Computed values

When Eu2SiN2O2 (space group P-3m1) is calculated with PBEsol, the density of states within about 0.2 eV of the Fermi level is 1.476 states/eV per atom, the spin polarisation near the Fermi level is 99.85 % and the largest spin moment on one atom is 6.019 μB. When Sr2TiPtO6 (space group #127) is calculated with optB88-vdW (remark: doubtful: it includes the strain energy of another functional's geometry), the formation energy is -2.72 eV/atom. We ran TASK on ordered Al0.5Ga0.5PTe2Se2 (space group #1) and found that its mean electron effective mass is 0.71 m_e. We ran SevenNet-0 (machine-learned potential) on Sn5S2SeTe2 (space group R-3m) (at 4 GPa) and found that its volume is 26.3 Å³/atom.